Simulation summary

RPBE//rev-vdW-DF2 run on reaction Ru(cymene)(chd)* → Ru(cyclo[C(CH(CH3)2)CHCHC(CH2)CHCH])(chd)* + H* on Ru(0001) precovered with 5.0 H per nm², 1.59 nm² cell, chd: 1,3-cyclohexadiene, cymene: p-cymene (remark: the search may have missed a lower arrangement of the layer; any barrier to entering the layer is left out) finished: E_TS − E(gas-phase reactant) = 1.58 eV
r2SCAN+rVV10//rev-vdW-DF2 run on loss of one H atom from adsorbed Si2H6 to the Mo(110) surface, leaving SiH3SiH2* and H*, at a N(CH3)2 precoverage of 4.5 per nm², 1.12 nm² cell (remark: the same calculation in rev-vdW-DF2 missed its lab check on clean surfaces' barriers; the saddle is mainly another motion than the bond's breaking) finished: E_TS − E(gas-phase reactant) = 0.51 eV